C-type scandium sesquioxide, neutral oxygen vacancy (V_O), Sc-rich case, periodic cell with 40 atoms | DFT-PBE (remark: doubtful: it includes the strain energy of another functional's geometry) | E_f: 0.56 eV
HfTaNbC3 [Imm2], neutral C vacancy (site 2 of 3), 30-atom cell, from the pure elements | DFT-PBEsol | E_f: 0.77 eV
Zn3In2O6 [R3m], neutral O vacancy (site 6 of 6), 33-atom cell, from the pure elements | DFT-PBEsol | E_f: 4.08 eV
Al5InSb6 [C222, no. 21], neutral aluminum vacancy (V_Al) (site 2 of 3), pure-element reservoirs, 24-atom supercell | PBE+D3(BJ) (remark: doubtful: it includes the strain energy of another functional's geometry) | E_f: 2.32 eV
TaTiPb2O6 [P4/mmm, no. 123], neutral native titanium interstitial (Ti_i), pure-element reservoirs, 30-atom supercell | SevenNet-l3i5 (machine-learned potential) | E_f: 1.58 eV
NbOI2 (niobium oxydiiodide) [P1, no. 1], neutral niobium vacancy (V_Nb), pure-element reservoirs, 32-atom supercell | PBE+D3(BJ) | E_f: 5.36 eV
ordered Ga0.5Al0.5N [P3m1, no. 156], neutral native aluminum interstitial (Al_i), biaxially strained by +1.6% in the (0001) plane, supercell of 32 atoms, pure-element chemical potentials | DFT-PBEsol | E_f: 8.22 eV
TaZrC2 [P4/mmm, no. 123], neutral carbon vacancy (V_C) (next to 2 Ta and 4 Zr), pure-element reservoirs, 32-atom supercell | PET-OMat-S (machine-learned potential) | E_f: 0.92 eV
B2 PdAl [Pm-3m], neutral Al-on-Pd antisite, 32-atom cell, Al-rich | PET-OMat-S (machine-learned potential) | E_f: 0.13 eV
Ge7SeTe6 [R3, no. 146], neutral germanium-on-tellurium antisite defect (Ge_Te) (site 2 of 2), pure-element reservoirs, 28-atom supercell | DFT-r2SCAN (remark: doubtful) | E_f: 1.53 eV
ordered Ga1.5Al0.5NP [P3m1, no. 156], neutral gallium vacancy (V_Ga) (site 1 of 3), pure-element reservoirs, 32-atom supercell | DFT-PBEsol | E_f: 1.63 eV
ordered GaP0.125As0.75Sb0.125 [Pmm2, no. 25], neutral phosphorus-on-arsenic antisite defect (P_As) (site 3 of 3), pure-element reservoirs, 32-atom supercell | DFT-PBEsol | E_f: -0.09 eV